Calculated properties

r²SCAN run on low-density amorphous InGaZnO4 (4.75 g/cm³), Zn atom (bonded to 4 O; 3.36 Å from the defect) at an O vacancy holding one H (charge +1; as H on metal; the missing O was bonded to 1 In and 3 Zn; nearest metals Zn at 1.9 Å, In at 1.9 Å, Zn at 2.0 Å, Zn at 3.1 Å and Zn at 3.2 Å) (remark: such values missed their lab check; a learned potential made the glass) finished: ⁶⁷Zn NQCC (C_Q) = -22.3 MHz, asymmetry parameter η of the electric field gradient tensor = 0.55